| Compound | Symmetry | Case | measured | Functional | Remark | Result |
|---|---|---|---|---|---|---|
| hexagonal GST-147 | - | - | GeSb4Te7 (amorphous): optical gap = 0.5 eV (film, optical transmission) | rev-vdW-DF2 | doubtful: the gap is so narrow that the bands may be crossed or inverted | calculated E$_g$ 0.10 eV |
| monoclinic ZrSnS$_4$ | P2/m | uniaxially strained by -2% along [001] | - | DFT (LDA) | - | total energy per atom referenced to zero strain 2.841 meV atom⁻¹; uniaxial stress (+ tensile, − compressive) -1.974 GPa |
| orthorhombic TaMnB$_2$ | Amm2 | (010) in-plane biaxial strain of +0.75% | - | DFT-PBEsol | - | electronic density of states near the Fermi level (within about 0.2 eV) 0.530 states/eV per atom; mean Fermi speed 3.048 10⁵ m/s; spin polarization P close to the Fermi level 34.91 %; max. atomic spin moment m$_s$ 1.735 μB; total energy per atom referenced to zero strain 1.544 meV atom⁻¹; mean in-plane stress σ$_∥$ (positive = tensile) 3.713 GPa |
| trigonal ordered Mg$_{0.25}$Cd$_{0.25}$Zn$_{0.5}$S | P3m1 | - | - | DFT-PBEsol | - | cell volume per atom 21.4 Å^3/atom |
| monoclinic ordered Sn$_{0.5}$Si$_{0.5}$O$_2$ | P2$_1$ | - | - | PET-MAD-S 1.6 (machine-learned potential) | - | cell volume per atom 14.6 Å^3/atom |
| monoclinic Na$_2$CaZrO$_4$ | C2/m | - | - | DFT-PBEsol | - | a-axis length 11.07 Å; length of lattice vector b 3.272 Å; unit-cell edge length c 5.775 Å; ρ$_{calc}$ 3.895 g/cm^3; average distance from each atom to its closest neighbor 2.206 Å |
| BaSrCo4O8 | Imm2 | - | - | PBE+U | - | a-axis length 8.429 Å; length of lattice vector b 9.593 Å; unit-cell edge length c 5.208 Å |
| Ta2Si3C3Sn2 | R3m | - | - | rev-vdW-DF2 | - | formation energy per atom 0.51 eV per atom |